Simulation summary

crystal & symmetry & case & theory & d_min(Mo-Cu) [Å] & Mo off-site displacement [Å] \\
\hline
Cu & No. 225 & substitutional Al-Mo pair (both on Cu sites), cell with 108 lattice sites, actual separation 2.64 Å, nominal site separation 2.53 Å, 4 mutual host neighbours & r2SCAN meta-GGA & 2.55 & 0.04 \\